clean Ru(0001), reaction Ru(chd)(CO)3 → Ru(chd)(CO)3* (between the inhibitors; Ru(chd)(CO)3 = tricarbonyl(1,3-cyclohexadiene)ruthenium) at a full inhibitor layer of 3-hexyne (bound by hexyne → C6H9* + ½ H2; 3.2 per nm²), less one molecule per cell,, 1.57 nm² periodic slab, gas held at 10 Pa by transition-state theory on optB88-vdW//r2SCAN+rVV10 (remark: not checked against measurements; from a constrained structure, not a true saddle; other bonds change too; the inhibitors move aside, over an unknown barrier; the top may be a constrained point on the way into the layer; with estimated vibrations) => log10 of the net rate per site in s⁻¹, ignoring competing reactions (150 °C) -3.1, log10 of the net rate per site in s⁻¹, ignoring competing reactions (250 °C) -3.2, log10 of the net rate per site in s⁻¹, ignoring competing reactions (350 °C) -3.3
otherwise Cl-covered Si(001)-2×1, reaction SiH3CH3(g) → SiH3* + CH3* (dissociative adsorption) at the two atoms of one dimer (bare Si and bare Si), 2.36 nm² cell by transition-state theory on rev-vdW-DF2//r2SCAN+rVV10 (remark: r2SCAN+rVV10 missed its lab check on barriers; a higher saddle may lie on the way) => log10 of the rate of crossing the barrier in s⁻¹ (from the gas at 1 Torr, per free site, 400 °C) -2.7, log10 of the rate of crossing the barrier in s⁻¹ (from the gas at 1 Torr, per free site, 600 °C) -1.7, log10 of the rate of crossing the barrier in s⁻¹ (from the gas at 1 Torr, per free site, 800 °C) -1.0, log10 of the rate of crossing the barrier in s⁻¹ (from the gas at 1 Torr, per free site, 1000 °C) -0.5, log10 of the rate constant of crossing the barrier in s⁻¹ (from the adsorbed state, 400 °C) 2.8, log10 of the rate constant of crossing the barrier in s⁻¹ (from the adsorbed state, 600 °C) 4.9
8-formula-unit SrTiO3 perovskite supercell with 4 Ba substituted for Sr, one quasi-random cell, (001) film clamped to the lattice of LaNiO3, space group P42mc by r2SCAN+rVV10 (remark: not checked against measurements; functionals give different forms of the perovskite cell; for one orientation of the dopants) => share of O in the valence band edge 0.99, share of Ti in the conduction band edge 0.96
gas-phase reaction Si(CH3)3(OCH3) + Si(NH2)(OSiH3)3 → Si(CH3)3(NHSi(OSiH3)3) + CH3OH, second reactant: a molecular model of an amino group on oxide; surface modeled: silicon oxynitride by transition-state theory with Eckart tunneling on PBE0-D3(BJ)//ωB97X-D3(BJ) (remark: not checked against measurements) => log10 of the rate constant in cm³ molecule⁻¹ s⁻¹ (100 °C, high-pressure limit) -37.6, log10 of the rate constant in cm³ molecule⁻¹ s⁻¹ (200 °C, high-pressure limit) -33.6, log10 of the rate constant in cm³ molecule⁻¹ s⁻¹ (300 °C, high-pressure limit) -30.9, log10 of the rate constant in cm³ molecule⁻¹ s⁻¹ (400 °C, high-pressure limit) -29.0
interstitial oxygen in amorphous indium gallium oxide (In:Ga = 3:1), peroxide configuration when the defect charge is 0, one O coordinated by Ga (1.90 Å) and two In (2.24, 2.45 Å), the other by two In (2.18, 2.28 Å), Fermi energy at the conduction band edge, relative to ½O2 by HSE06 (remark: a learned potential made the glass; not checked against measurements, and a related check on crystals missed; a single hole may be bound too weakly; one site in one model) => formation energy (charge -1) 0.96 eV
adsorbed H2O on the Si-terminated (011) facet of PtSi (axes chosen so that b < a < c) by detailed balance with unit sticking on optB88-vdW//rev-vdW-DF2 (remark: the same calculation in rev-vdW-DF2 missed its lab check on binding energies) => log10 of the desorption rate constant in s⁻¹ (200 °C) 10.7, log10 of the desorption rate constant in s⁻¹ (300 °C) 11.5, log10 of the desorption rate constant in s⁻¹ (400 °C) 12.0
(0001)-oriented α-Al2O3 with its surface hydroxylated to 15.3 bridging OH per nm², C atom (in C9H24HfN3; bonded to 3 H and C; one of 3 alike) of the adsorbed product of the step O-H* + Hf(NEtMe)4 → O-Hf(NEtMe)3* + HNEtMe, adsorbate coverage of 0.73 per nm² by HSE06 ΔSCF on r2SCAN+rVV10 geometries (remark: its lab check passed, but had no case like this; the product may have lower forms) => core-level C 1s binding energy (from the vacuum level of the adsorbate-free surface, calibrated to one measured line) 288.68 eV
hydrogenated amorphous silicon carbide (SiC:H) with 42% H (modelled as Si40C44H60), reaction Si-H + HF → Si-F + H2 of one molecule with one Si-H bond, at one 1.49 Å bond picked as typical, with the attacked Si bonded to 2 H and 2 C, and the leaving H to 1 Si, before the molecule comes by r2SCAN+rVV10 (remark: the glass is a bond-switching model) => Bader charge of the attacked Si 2.69 e, Bader charge of the leaving H -0.68 e